HSE06 hybrid DFT run on O-site vacancy in the amorphous phase of InGaZnO4, simulation cell of 168 atoms, sample ID 6 (remark: a learned potential made the glass; not checked against measurements; the RPA puts such levels lower in energy) finished: (+2/0) charge transition level below the conduction band minimum, between the most stable site of each charge state = -0.25 eV
HSE06 hybrid DFT run on interstitial O in non-crystalline In-Ga oxide of metal ratio In:Ga = 3:1, peroxide site, bond lengths at q = 0: O(1)–Ga 1.96 Å, O(1)–In 2.20 Å, O(2)–Ga 1.88 Å, O(2)–In 2.56 Å (remark: a learned potential made the glass; not checked against measurements, and a related check on crystals missed; the RPA puts such levels lower in energy; one site in one model) finished: transition level ε(2-/0) measured down from the CBM = 0.67 eV
DD-PBE0 run on Cl_O in amorphous Ga-Zn oxide (Ga:Zn = 5:1), Ga–O bond distances of 1.84, 1.92 and 1.96 Å at this oxygen site before the defect is introduced (remark: a learned potential made the glass; not checked against measurements; one site in one model) finished: transition level ε(1-/1+) measured down from the CBM = 0.11 eV
DD-PBE0 run on oxygen interstitial defect in amorphous In-Ga-Zn oxide of metal composition In:Ga:Zn = 3:2:1, at a site where it rests at charge 0 as a peroxide ion, with O bonded to Ga at 1.93 Å, In at 2.28 Å, and O bonded to In at 2.25 Å (remark: a learned potential made the glass; not checked against measurements, and a related check on crystals missed; a single hole may be bound too weakly; one site in one model; a lower form of another sort isn't counted) finished: transition level ε(2-/1-) measured down from the CBM = 2.08 eV, transition level ε(2-/1-) measured from the VBM = 1.28 eV
HISS run on interstitial H in non-crystalline In-Zn oxide of metal ratio In:Zn = 5:1, simulation cell of 174 atoms, sample ID 5 (remark: a learned potential made the glass; not checked against measurements) finished: (+1/-1) transition level below the conduction band minimum (most stable site for each charge state, hydride only for charge -1) = -0.90 eV, (+1/-1) charge transition level below the conduction band minimum, between the most stable site of each charge state = -0.44 eV
r2SCAN meta-GGA run on intact O2 molecule in the interstitial space of amorphous In–Ga–Zn oxide (In/Ga/Zn = 1/2/1), at the edge of a void, where it stays an S = 1 O2 molecule at net charge 0, neither O attached to a metal atom (remark: a learned potential made the glass; not checked against measurements, and a related check on crystals missed; one site in one model; in a larger cell the conduction band may take its electrons) finished: transition level ε(2-/0) measured down from the CBM = 0.26 eV, transition level ε(2-/1-) measured down from the CBM = 0.00 eV
HSE06 hybrid DFT run on N_O in amorphous Ga-Zn oxide (Ga:Zn = 1:1), O site with d(O–Ga) = 1.89 Å and d(O–Zn) = 1.94, 1.97, 2.05 Å in the defect-free cell (remark: a learned potential made the glass; not checked against measurements, and a related check on crystals missed; a single hole may be bound too weakly; one site in one model) finished: transition level ε(0/1+) measured down from the CBM = 1.39 eV, transition level ε(1-/0) measured down from the CBM = 1.66 eV, transition level ε(0/1+) measured from the VBM = 1.53 eV, transition level ε(1-/0) measured from the VBM = 1.26 eV
HSE06 (relaxed in HSE06) run on an interstitial O2 molecule in amorphous In-Ga-Zn oxide (In:Ga:Zn = 1:4:1), at a site beside a void where it rests at charge 0 as a triplet O2 molecule, with O bonded to Zn at 2.37 Å, and O bonded to Zn at 2.50 Å (remark: a learned potential made the glass; not checked against measurements, and a related check on crystals missed; one site in one model) finished: transition level ε(2-/0) measured down from the CBM = 0.68 eV, transition level ε(1-/0) measured down from the CBM = 1.03 eV, transition level ε(2-/1-) measured down from the CBM = 0.32 eV
HSE06 hybrid DFT run on interstitial O in amorphous Ga-Zn oxide (Ga:Zn = 1:2), at a site where it rests at charge 0 as a peroxide ion, with O bonded to Ga at 1.89 Å, Zn at 1.98 Å, and O bonded to Zn at 1.96 Å, Zn at 1.98 Å (remark: a learned potential made the glass; not checked against measurements, and a related check on crystals missed; a single hole may be bound too weakly; one site in one model) finished: transition level ε(1-/0) measured down from the CBM = 1.18 eV, transition level ε(2-/1-) measured down from the CBM = 1.49 eV, transition level ε(1-/0) measured from the VBM = 1.73 eV, transition level ε(2-/1-) measured from the VBM = 1.43 eV
HISS run on intact O2 molecule in the interstitial space of amorphous In–Ga–Zn oxide (In/Ga/Zn = 3/1/2), mean of void-adjacent sites (remark: a learned potential made the glass; not checked against measurements, and a related check on crystals missed) finished: transition level ε(2-/0) measured down from the CBM = 0.94 eV, transition level ε(1-/0) measured down from the CBM = 1.01 eV, transition level ε(2-/1-) measured down from the CBM = 0.78 eV
HSE06 (relaxed in HSE06) run on F_O in amorphous In-Ga-Zn-O (In:Ga:Zn = 2:2:1), at an O position whose bonds measured 1.98 and 1.99 Å to Zn and 2.13 and 2.33 Å to In before the defect was created (remark: a learned potential made the glass; not checked against measurements; one site in one model) finished: transition level ε(1-/1+) measured down from the CBM = -0.28 eV
r2SCAN meta-GGA run on O-vacancy defect in an a-In-Ga-O film composition of In:Ga = 1:1 (atomic), average of all samples (remark: a learned potential made the glass; not checked against measurements; the RPA puts such levels lower in energy) finished: (+2/0) charge transition level below the conduction band minimum, between the most stable site of each charge state = -0.45 eV
HSE06 (relaxed in HSE06) run on N on O's site in amorphous In-Ga-Zn oxide (In:Ga:Zn = 1:1:2), at an O site originally bonded to Zn at 1.92 Å, Zn at 1.95 Å, In at 2.11 Å (remark: a learned potential made the glass; not checked against measurements, and a related check on crystals missed; one site in one model; includes a lasting rearrangement of the glass) finished: transition level ε(0/1+) measured down from the CBM = 0.20 eV, transition level ε(1-/1+) measured from the VBM = 2.07 eV, transition level ε(0/1+) measured from the VBM = 2.36 eV
DD-PBE0 run on interstitial H in amorphous In-Ga-Zn oxide (In:Ga:Zn = 3:1:1), 168-atom sample no. 6 (remark: a learned potential made the glass; not checked against measurements) finished: (+1/-1) transition level below the conduction band minimum (most stable site for each charge state, hydride only for charge -1) = -0.85 eV, (+1/-1) charge transition level below the conduction band minimum, between the most stable site of each charge state = -0.32 eV
HSE06 (relaxed in HSE06) run on oxygen interstitial defect in amorphous In-Ga-Zn oxide of metal composition In:Ga:Zn = 2:1:3, at a site where it rests at charge 0 as a peroxide ion, with O bonded to Zn at 2.01 Å, Zn at 2.01 Å, Zn at 2.05 Å, and O bonded to Zn at 1.92 Å, In at 2.20 Å (remark: a learned potential made the glass; not checked against measurements, and a related check on crystals missed; the RPA puts such levels lower in energy; one site in one model) finished: transition level ε(2-/0) measured down from the CBM = 0.90 eV
r2SCAN meta-GGA run on F on O's site in amorphous Ga-Zn oxide (Ga:Zn = 1:5), at an O site originally bonded to Ga at 1.87 Å, Zn at 2.02 Å, Zn at 2.03 Å, Zn at 2.12 Å (remark: a learned potential made the glass; not checked against measurements; one site in one model; the ion has left its site, so it's more like an interstitial near a neutral vacancy) finished: transition level ε(1-/1+) measured down from the CBM = -0.60 eV
HSE06 (relaxed in HSE06) run on F_O in amorphous In-Zn oxide (In:Zn = 1:3), on a fourfold-coordinated O site with Zn (1.95, 1.99, 2.04 Å) and In (2.08 Å) neighbors in the pristine host (remark: a learned potential made the glass; not checked against measurements; one site in one model; may include the glass's own relaxation; the ion has left its site, so it's more like an interstitial near a neutral vacancy) finished: transition level ε(1-/1+) measured down from the CBM = -0.59 eV
HISS run on F_O in amorphous In-Zn oxide (In:Zn = 2:1), on a fourfold-coordinated O site with In (2.11, 2.14, 2.16 Å) and Zn (2.39 Å) neighbors in the pristine host (remark: a learned potential made the glass; not checked against measurements; one site in one model; includes a lasting rearrangement of the glass) finished: transition level ε(1-/1+) measured down from the CBM = -0.80 eV
HSE06 hybrid DFT run on fluorine incorporated in place of oxygen in the amorphous In2O3 network, O site, first-shell In at 2.12, 2.13, 2.26 and 2.36 Å in the undefected cell (remark: a learned potential made the glass; not checked against measurements; one site in one model) finished: transition level ε(1-/1+) measured down from the CBM = -1.85 eV
r2SCAN meta-GGA run on vacant O site in amorphous In–Ga–Zn oxide (In:Ga:Zn = 1:3:2), simulation cell of 168 atoms, sample ID 4 (remark: a learned potential made the glass; not checked against measurements; the RPA puts such levels lower in energy; corrected for the glass's own relaxation) finished: (+2/0) charge transition level below the conduction band minimum, between the most stable site of each charge state = -0.13 eV
HSE06 hybrid DFT run on F_O in amorphous In-Ga-Zn-O (In:Ga:Zn = 4:1:1), O site with d(O–Zn) = 1.96 Å and d(O–In) = 2.09, 2.14, 2.20 Å in the defect-free cell (remark: a learned potential made the glass; not checked against measurements; one site in one model; in a larger cell the conduction band may take its electrons) finished: transition level ε(1-/1+) measured down from the CBM = -1.43 eV
HSE06 (relaxed in HSE06) run on interstitial O in non-crystalline In-Zn oxide of metal ratio In:Zn = 1:1, at a site where it rests at charge 0 as a peroxide ion, with O bonded to Zn at 2.01 Å, Zn at 2.09 Å, In at 2.22 Å, and O bonded to In at 2.15 Å, In at 2.46 Å (remark: a learned potential made the glass; not checked against measurements, and a related check on crystals missed; one site in one model) finished: transition level ε(1-/0) measured down from the CBM = 0.35 eV, transition level ε(2-/1-) measured down from the CBM = 1.29 eV, transition level ε(2-/0) measured from the VBM = 1.23 eV, transition level ε(1-/0) measured from the VBM = 1.70 eV, transition level ε(2-/1-) measured from the VBM = 0.75 eV
HISS run on nitrogen incorporated in place of oxygen in the amorphous Ga2O3 network, Ga–O bond distances of 1.81, 1.87 and 1.92 Å at this oxygen site before the defect is introduced (remark: a learned potential made the glass; not checked against measurements, and a related check on crystals missed; one site in one model) finished: transition level ε(1-/1+) measured down from the CBM = 2.16 eV, transition level ε(1-/1+) measured from the VBM = 2.48 eV
DD-PBE0 run on F on O's site in amorphous In-Zn oxide (In:Zn = 1:2), at an O site originally bonded to Zn at 1.95 Å, In at 2.15 Å, In at 2.23 Å, Zn at 2.46 Å, In at 2.48 Å (remark: a learned potential made the glass; not checked against measurements; one site in one model) finished: transition level ε(1-/1+) measured down from the CBM = -1.15 eV